Simulation summary

Within r2SCAN+rVV10, an isolated slab with 6 metal-atom layers built from bulk ferroelectric Pca21 ZrO2 in the (100) orientation (polarization axis c, 1×2 in-plane supercell, no surface passivation, 2 Zr replaced by Gd plus 1 O vacancy per 51 Å², substitution in the cation layer nearest the surface) (remark: not checked against measurements; the doped film is only metastable) is found to have a ΔE_sol (host + bixbyite Gd2O3 → doped host + monoclinic ZrO2) of 0.145 eV per Gd and a change in vacuum-level discontinuity on dopant incorporation (surface near the dopants minus remote surface) of -0.78 eV.

Within PBEsol on r2SCAN+rVV10 geometries, an isolated slab with 6 metal-atom layers built from bulk ferroelectric Pca21 Hf0.5Zr0.5O2 in the (001) orientation (polar axis c, Hf and Zr in alternate planes, 1×2 cell, with 2 × (OH⁻ added on the positive face and H⁺ added on the negative face), doped with 2 Gd for Hf and 1 O vacancy per 53 Å² cell, dopants in the middle layers) (remark: not checked against measurements; the doped film is only metastable) is found to have a ΔE_sol (host + bixbyite Gd2O3 → doped host + monoclinic HfO2) of 0.062 eV per Gd.

Within one-shot HSE06 on r2SCAN+rVV10 orbitals and geometries, a substrate-free HfO2 film 6 cation layers thick, cut parallel to the (-111) plane of the monoclinic P21/c crystal (clean surfaces, 2 Gd substituting for Hf and 1 O vacancy per 44 Å² cell, dopants in the subsurface (second) cation layer) (remark: not checked against measurements) is found to have a ΔE_sol (host + bixbyite Gd2O3 → doped host + monoclinic HfO2) of 0.452 eV per Gd.